K$_{2}$MnCl$_{4}$Br$_{2}$(101) surface (No. 139), 17.0-Å-thick slab by vdW-DF-C09 → electron affinity χ 5.25 eV
Ba2SrS3 (P-3m1), (10-10) surface, 3.8 Å film by DFT-PBEsol → electron affinity χ 2.01 eV
ZnAlPS, film with its surfaces parallel to the (11$\bar{2}$0) planes, slab thickness of about 13 Å, indexed in the ordered cell, P atoms nearest the surface replaced with Sb by DFT (LDA) → electron affinity χ 4.12 eV
CoSBr (C2/m), sheet, 1 layer by DFT-HSE06 → electron affinity χ 4.42 eV
vacancy-ordered double perovskite Rb2HfCl6 (Fm-3m), (111) surface, 5.8 Å film by DFT-r2SCAN → electron affinity χ 2.53 eV
ZrTi2Se6 (C2/m), sheet, 2 layers by HSE06+D3(BJ) (remark: doubtful) → electron affinity χ 5.25 eV
Ag3Cd2BiO6 (C2/m), (010) surface, 5.1 Å film by DFT-HSE06 (remark: doubtful: this k-mesh is coarse for a metal) → electron affinity χ 4.43 eV
YCrO3 (Pnma), (001) surface, 7.8 Å film by DFT-r2SCAN (remark: not the ground state) → electron affinity χ 3.32 eV
Mo$_{2}$Se$_{3}$Te (No. 6), nanosheet, 1 ML by r²SCAN+rVV10 (remark: doubtful) → electron affinity χ 5.29 eV
BaOsF6 (R-3), (11-20) surface, 3.7 Å film by DFT-HSE06 → electron affinity χ 4.05 eV
RhPCl$_{2}$, P-site As (As$_{P}$) in a sheet, 1 out of 9 by MS1 (remark: doubtful) → electron affinity χ 4.81 eV
Pb$_{2}$STe(11$\bar{2}$0) surface (No. 160), 8.5-Å-thick slab by MS0 → electron affinity χ 3.37 eV
InAlBSb3 (Cm), (010) surface, 8.3 Å film by DFT-r2SCAN → electron affinity χ 4.33 eV
Fr$_{2}$SnI$_{4}$(001) surface (No. 139), 9.6-Å-thick slab by DFT-HSE06 → electron affinity χ 3.03 eV
FeP4, (110) film, about 9 Å thick, with As for the outermost P by DFT-r2SCAN → electron affinity χ 4.33 eV
NpO2F2 (R-3m), sheet, 2 layers by HISS → electron affinity χ 5.58 eV
Ta2W2MoS10 (Cm), sheet, 1 layer by HISS → electron affinity χ 5.69 eV
magnesium acetylide (MgC$_{2}$), film with its surfaces parallel to the (110) planes, approximately 14 Å thick, with Si on the outermost C sites by DFT-PBEsol → electron affinity χ 4.02 eV
Cu$_{2}$SnS$_{2}$Se(110) surface (No. 36), 5.8-Å-thick slab by optB86b-vdW → electron affinity χ 4.56 eV
BaZnP(110) surface (No. 12), 11.7-Å-thick slab by PBEsol+D3 → electron affinity χ 2.48 eV
Ba$_{2}$SbSnP(100) surface (No. 11), 22.1-Å-thick slab by DFT-r2SCAN → electron affinity χ 2.56 eV
Ag$_{2}$AuGaF$_{6}$(010) surface (No. 12), 8.5-Å-thick slab by HISS → electron affinity χ 4.01 eV
Mn$_{2}$NiO$_{8}$ (No. 147), nanosheet, 2 monolayers by DFT (LDA) → electron affinity χ 7.44 eV
BaSrBiAt (R3m), (11-20) surface, 10.0 Å film by DFT-PBEsol → electron affinity χ 2.79 eV